First-principles data

Ag3NiCl6 (R-3, rhombohedral)
functional: r2SCAN+U
formation energy: -0.69 eV per atom

Na2Ag3Cd (R-3m, rhombohedral)
functional: r²SCAN
formation energy: -0.10 eV per atom

TaFeOsAl (F-43m, cubic)
functional: r²SCAN
formation energy: -0.46 eV per atom

CeZnN2 (R-3m)
functional: r²SCAN
formation energy: -0.93 eV per atom

Li2ZnRhF8 (Cmmm, orthorhombic)
functional: r²SCAN
formation energy: -2.43 eV per atom

C14H17N3O3 (P-1, triclinic)
functional: r2SCAN+rVV10
formation energy: -0.12 eV per atom

Ce6Mg23As (Fm-3m, cubic)
functional: r²SCAN
formation energy: -0.19 eV per atom

YGe2 (Cmmm)
functional: r²SCAN
formation energy: -0.65 eV per atom

TiNiRhGa (F-43m)
functional: r²SCAN
formation energy: -0.70 eV per atom

AgAsS2 (P21/c, monoclinic)
functional: r2SCAN+rVV10
formation energy: -0.10 eV per atom

EuYNi2Ge4 (Amm2, orthorhombic)
functional: r²SCAN
formation energy: -0.70 eV per atom

CaNiCu (Cm)
functional: r²SCAN
formation energy: -0.05 eV per atom

Mg2Ag2Ga3 (C2/m, monoclinic)
functional: r²SCAN
formation energy: -0.08 eV per atom

Ti2ON2 (P1)
functional: r²SCAN
formation energy: -2.13 eV per atom

Ca8InAl2 (Immm)
functional: r²SCAN
formation energy: -0.21 eV per atom

CaRuRhAs2 (I-4m2)
functional: r²SCAN
formation energy: -0.81 eV per atom

aluminum oxide (Al2O3) (P21/m, monoclinic)
functional: r²SCAN
formation energy: -3.21 eV per atom
experiment: Al2O3 (rhombohedral, R-3c): formation enthalpy = -1675.7 kJ/mol (298 K)

Y2InS (R-3m)
functional: r2SCAN+rVV10
formation energy: -1.44 eV per atom

Na2LaSmS4 (P2/m)
functional: r²SCAN
formation energy: -2.12 eV per atom

Ni2RuSe4 (P-1, triclinic)
functional: r²SCAN
formation energy: -0.35 eV per atom

Rb6H4S (Cmcm, orthorhombic)
functional: r2SCAN+rVV10
formation energy: -0.51 eV per atom

BaPbTc2O8 (C2/m, monoclinic)
functional: r²SCAN
formation energy: -1.81 eV per atom

KYGeCl6 (P-31c, trigonal)
functional: r2SCAN+rVV10
formation energy: -2.02 eV per atom

Cu3MnGa2Se6 (Fdd2)
functional: r²SCAN
formation energy: -0.57 eV per atom

NaCdInCl6 (P-31c, trigonal)
functional: r2SCAN+rVV10
formation energy: -1.61 eV per atom

MgRhGe (I4/mmm, tetragonal)
functional: r²SCAN
formation energy: -0.57 eV per atom

Sc2CoAuC (P4/mmm)
functional: r²SCAN
formation energy: -0.62 eV per atom

CuClF (Pmmn, orthorhombic)
functional: r2SCAN+rVV10
formation energy: -1.27 eV per atom

BaAl3Ge (I4mm, tetragonal)
functional: r²SCAN
formation energy: -0.33 eV per atom

MnPt15In4 (P4/mmm, tetragonal)
functional: r²SCAN
formation energy: -0.45 eV per atom

Rb4UBr7 (C2/m, monoclinic)
functional: r2SCAN+U
formation energy: -1.87 eV per atom

KSr2AcTe4 (P2/m)
functional: r2SCAN+rVV10
formation energy: -1.87 eV per atom